First-principles data

| formula | space group | system | method | remark | result |
|---|---|---|---|---|---|
| Sc2Pt5Ge | Pbam | - | HSE06 | - | electronic density of states near the Fermi level (within about 0.4 eV) 0.450 states/eV per atom |
| Cu₂Co₅ | P3m1 | cobalt-site nickel (site 5 of 10), 10% Ni doping | PBEsol | - | electronic density of states near the Fermi level (within about 0.4 eV) 0.854 states/eV per atom; spin polarization ratio near the Fermi energy -53.71 %; total spin magnetic moment of the cell 14.88 Bohr magnetons; maximum local spin moment 1.652 Bohr magnetons |
| C15 Pt₂Er | - | - | r2SCAN | not the ground state | electronic density of states near the Fermi level (within about 0.4 eV) 1.686 states/eV per atom; spin polarization ratio near the Fermi energy -65.92 %; maximum local spin moment 2.772 Bohr magnetons |
| VIrCoGa | F-43m | Au substituting for Co, 1 in 8 | TM | - | electronic density of states near the Fermi level (within about 0.4 eV) 0.559 states/eV per atom; spin polarization ratio near the Fermi energy 53.84 %; total spin magnetic moment of the cell 15.65 Bohr magnetons; maximum local spin moment 1.491 Bohr magnetons |
| Ba₂C₂Br | C2/c | - | SCAN | doubtful: the average over energy may be far from the value at the Fermi level itself, and can even change the other way | electronic density of states near the Fermi level (within about 0.4 eV) 0.366 states/eV per atom |
| BiSc₄Se₂ | P2₁/m | bismuth-site tin, site fraction 1/4 | optB88-vdW | - | electronic density of states near the Fermi level (within about 0.4 eV) 0.705 states/eV per atom |
| Mn₂K₃O₈ | R3̄m | - | mBEEF | - | electronic density of states near the Fermi level (within about 0.4 eV) 0.376 states/eV per atom; spin polarization ratio near the Fermi energy 97.63 %; maximum local spin moment 0.509 Bohr magnetons |
| CaScPt2Al | I-4m2 | - | PBEsol | - | electronic density of states near the Fermi level (within about 0.4 eV) 0.560 states/eV per atom |